formula & space group & method & remark & calculated extension of empty surface states into the gap from the conduction band edge [eV] & calculated extent of occupied surface states into the band gap [eV] & calculated total in-gap energy width of surface states [eV] \\
\hline
tetragonal BeHg3Se4 & No. 121 & a search for surface states (r²SCAN+rVV10) & may differ on a face or cut of like energy; a narrow gap among heavy atoms, without spin-orbit coupling & 0.00 & 0.00 & 0.00 \\